Computed values

crystal  method  ΔS_rxn at 298 K and 1 bar [J/(mol K)]  reaction zero-point energy change ΔE_ZPE [kJ/mol]
gas-phase oxidative addition of HI to RhCl(PF3) to form RhHClI(PF3)  ωB97X-D3(BJ)  -151.5  11.6
the gas-phase oxidative addition PtCl2(CO)2 + SiH2Cl2 → Pt(SiH2Cl)Cl3(CO)2  ωB97X-D3(BJ)  -150.8  -1.7